DFT results

compound, symmetry, lab value, method, bulk modulus K [GPa]
Mn2Pd3, C2/m, -, r2SCAN, 139
zinc-blende CdTe, F-43m, bulk modulus = 42.1 GPa, r2SCAN, 40
Ti3GaC, Pm-3m, -, r2SCAN, 164
La3Si2O, P-1, -, r2SCAN+rVV10, 50